Simulation summary

With B3LYP-D4/C-PCM with 12 explicit outer waters, we obtain for aqueous [TiCl2(OH)(H2O)3] (octahedral, doublet) a mean bond length ⟨Ti–Cl⟩ of 2.486 Å, a d_avg(Ti–OH) of 1.880 Å, an average Ti–OH₂ bond length of 2.139 Å, a number of H-bonds donated to outer-shell waters of 6 and a number of HOH···solute hydrogen bonds from the outer waters of 5.
Calculations on TiCl(OH)₄(H₂O)²⁻ (aq) (octahedral, one unpaired electron) with B3LYP-D4/C-PCM with 12 explicit outer waters yield a mean bond length ⟨Ti–Cl⟩ of 2.822 Å, a d_avg(Ti–OH) of 1.990 Å, an average Ti–OH₂ bond length of 2.439 Å, a number of H-bonds donated to outer-shell waters of 5 and a number of HOH···solute hydrogen bonds from the outer waters of 11.